{"compound": "AcBr₂F", "space_group": "R3m, #160", "method": "r2SCAN+rVV10", "calculated least direct gap [eV]": 4.91, "calculated band gap with spin-orbit coupling [eV]": 4.56}
{"compound": "CaTi₄O₈", "space_group": "C2/m, #12", "method": "r2SCAN+U", "elastic constant (C46) [GPa]": -0.8}
{"compound": "Sc₃Ni₄", "space_group": "R3̄, #148", "method": "r2SCAN", "width of hyperbolic range [eV]": 0.00, "mean interband ε2 from 800 to 2500 nm": 47}
{"compound": "AcRePO", "space_group": "P4/nmm, #129", "method": "r2SCAN", "states at the Fermi level [per eV per atom]": 0.33}
{"compound": "Cs2LiRuI6", "space_group": "P-3m1", "method": "r2SCAN+rVV10", "calculated least direct gap [eV]": 0.51, "calculated band gap with spin-orbit coupling [eV]": 0.48}
{"compound": "CePdCuGe₂", "space_group": "I4̄m2, #119", "method": "r2SCAN", "quadrupole coupling size (Cu) [MHz]": 0.228, "highest NQR line (Cu) [MHz]": 0.114, "field gradient Vzz (Ge) [×10²¹ V/m²]": 6.40, "field gradient's asymmetry (Ge)": 0.21, "quadrupole coupling size (Ge) [MHz]": 30.3, "highest NQR line (Ge) [MHz]": 5.04}
{"compound": "Th₂PON", "space_group": "P3m1, #156", "method": "r2SCAN", "field gradient Vzz (N) [×10²¹ V/m²]": -1.34, "field gradient's asymmetry (N)": 0.00, "quadrupole coupling size (N) [MHz]": 0.661, "highest NQR line (N) [MHz]": 0.495}
{"compound": "La₂PdScO₆", "space_group": "C2/m, #12", "method": "r2SCAN", "nearest neighbours (Pd–O) [Å]": 2.02, "nearest neighbours (Sc–O) [Å]": 2.07, "nearest neighbours (La–O) [Å]": 2.32}
{"compound": "Lu₃Rh₉Sn₃Si₂", "space_group": "P6̄2m, #189", "method": "r2SCAN", "mean interband ε2 from 800 to 2500 nm": 39}
{"compound": "LiBa₄Pa₃S₁₂", "space_group": "Im3̄m, #229", "method": "r2SCAN+rVV10", "energy above hull [meV/atom]": 55, "cohesive energy [eV/atom]": 5.45, "density [g/cm³]": 4.90, "formation energy with spin-orbit coupling [eV/atom]": -2.059}
{"compound": "CsPuO2(CO3)", "space_group": "P63/mmc", "method": "r2SCAN+U", "energy above hull [meV/atom]": 0.0, "density [g/cm³]": 5.73}
{"compound": "BaCdBi2", "space_group": "I4/mmm", "method": "r2SCAN+rVV10", "remark": "metallic, and in good metals electrons carry most of the heat", "bulk over shear modulus": 1.54, "longitudinal sound speed [km/s]": 2.87, "transverse sound speed [km/s]": 1.69, "mean sound speed [km/s]": 1.87, "Debye temperature [K]": 173, "minimum lattice thermal conductivity [W/(m K)]": 0.33}
{"compound": "Sr₃Pt₂Ge₄", "space_group": "C2/m, #12", "method": "r2SCAN", "elastic constant (C11) [GPa]": 94.5, "elastic constant (C12) [GPa]": 48.2, "elastic constant (C13) [GPa]": 48.7, "elastic constant (C22) [GPa]": 122, "elastic constant (C23) [GPa]": 54.9, "elastic constant (C33) [GPa]": 109}
{"compound": "Rb₂Cr₃As₃", "space_group": "Amm2, #38", "method": "HSE06", "calculated band gap [eV]": 0.00, "experiment": "Rb2Cr3As3 (P-6m2): band gap 0 eV (a metal, no gap)"}
{"compound": "La₃SbAsN", "space_group": "P2₁/m, #11", "method": "r2SCAN+rVV10", "energy above hull [meV/atom]": 114, "cohesive energy [eV/atom]": 5.46, "density [g/cm³]": 5.55, "formation energy with spin-orbit coupling [eV/atom]": -1.573}
{"compound": "Sm2Ta2O7Cl2", "space_group": "C2/m", "method": "HSE06", "remark": "4f levels left out", "calculated band gap [eV]": 4.67}